Calculated properties

tetragonal PdCo2MnNi4 (P-4m2); LDA (VWN); density of states within about 0.2 eV of the Fermi energy 1.481 states/eV per atom; spin polarization near the Fermi level -29.38 %; largest single-site spin moment (m_max) 2.684 μB
orthorhombic Cd3PSb (Cmme), on the lattice of Cd3PAs; DFT-PBEsol (remark: doubtful); density of states within about 0.2 eV of the Fermi energy 0.208 states/eV per atom
1T-TiSe2, at 2 GPa; DFT (LDA); density of states within about 0.2 eV of the Fermi energy 0.328 states/eV per atom; average Fermi velocity 4.706 10⁵ m/s
cubic LiPdGa2 (Fm-3m), at 5 GPa; DFT-r2SCAN; density of states within about 0.2 eV of the Fermi energy 0.203 states/eV per atom; average Fermi velocity 11.43 10⁵ m/s; Hill shear modulus 37.20 GPa; polycrystalline Young's modulus (Hill) 101.2 GPa; elastic constant C11 133.4 GPa; elastic constant C12 114.3 GPa